{"formula": "Al2PtNi", "sg": "P4/mmm, no. 123", "xc": "r2SCAN", "remark": "without LO-TO splitting", "top optical phonon [cm-1]": 344}
{"formula": "ZnMoTi2", "sg": "Fm-3m, no. 225", "xc": "HSE06", "remark": "doubtful: it includes the strain energy of another functional's geometry", "energy of formation [eV/atom]": -0.14}
{"formula": "In3Al2GaSb6", "sg": "P31m", "xc": "PBEsol", "volume [Å³/atom]": 31.7}
{"formula": "Zn3Hf", "sg": "Pm-3m, no. 221", "xc": "r2SCAN", "energy of formation [eV/atom]": -0.21}